Computed values

When Zn5S3Se2 in R-3m is calculated with DFT (PBEsol) (remark: without LO-TO splitting), the top zone-centre optical mode is 282 cm⁻¹. We ran DFT-LDA on CaLaPTe in R3m and found that its formation energy is -1.6 eV/atom. We ran DFT (PBEsol) on MoRu in Pmmn and found that its formation energy is 0.1 eV/atom. When V2MoCr in Fm-3m is calculated with revTPSS, the mean density of states in a window of roughly ±0.2 eV centred on EF is 0.841 states/eV per atom and the mean Fermi velocity ⟨vF⟩ is 5.115 10⁵ m/s. We ran r2SCAN meta-GGA on YNiZn4 in R3m and found that its mean density of states in a window of roughly ±0.2 eV centred on EF is 0.513 states/eV per atom. When CdAs2 in I4122 is calculated with PET-MAD-S 1.6 (machine-learned potential), the volume is 26 Å^3/atom. When YScPt4Zn6 in Immm is calculated with DFT (PBEsol), the mean density of states in a window of roughly ±0.4 eV centred on EF is 0.481 states/eV per atom, the Hill shear modulus is 59.22 GPa, the VRH Young's modulus is 156.3 GPa, the highest Gamma-point phonon wavenumber of the calculated cell is 279.1 cm⁻¹, the mixing energy relative to ScPt2Zn3 and YPt2Zn3 in the P6/mmm structure is 2.721 meV per atom and the Poisson's ratio (Hill) is 0.320. We ran PBEsol+D3(BJ)+SOC on wurtzite magnesium selenide (-4.5% biaxial strain in the (10-10) plane) and found that its calculated band gap is 2.5 eV. When unstrained MgSe (zinc blende, F-43m) is measured, the band gap is 4.05 eV (300 K).